First-principles data

YTaIr₂Sb₂ [No. 31]; r²SCAN; volume 21.5 Å³ per atom
Sc₂IrPd₃Ge₄ [No. 115]; r²SCAN; volume 17.2 Å³ per atom
Sc₅Rh₆Zn [No. 71]; r²SCAN; volume 15.9 Å³ per atom
Sr₂Au₅Ga₃ [No. 115]; r²SCAN; volume 21.7 Å³ per atom
Mg₄NiCu [No. 180]; r²SCAN; volume 17.2 Å³ per atom
Sr₂RhPdH₆ [No. 139]; r²SCAN; volume 11.1 Å³ per atom
CaPu2I6 [C2/m]; r²SCAN+rVV10; volume 40.6 Å³ per atom
La₅Pt₄Au [No. 71]; r²SCAN; volume 27.6 Å³ per atom
BaPuTi₂O₆ [No. 47]; r²SCAN+U; volume 12.4 Å³ per atom
C₁₃H₇Cl₃O₂ [No. 2]; r²SCAN+rVV10; volume 12.0 Å³ per atom
LiCa₂AtO₆ [No. 148]; r²SCAN; volume 12.6 Å³ per atom
Hf₂Ni₂Sn [No. 127]; r²SCAN; volume 16.7 Å³ per atom